Simulation summary

Task: estimate the DFT-r2SCAN result for hexagonal Th3BeSi3H2 (space group P-62m, hexagonal).
Answer: energy of formation -0.54 eV per atom